[GGA-PBEsol] GaSe, Si substitutional on Ga (Si(Ga)) in a sheet, 1 out of 18: lattice parameter along the a axis = 3.774 angstrom, z_max − z_min of the atomic positions = 4.843 angstrom, average bond length at the dopant site (4 nearest neighbors) = 2.378 angstrom, change in the in-plane area per atom = 0.905 %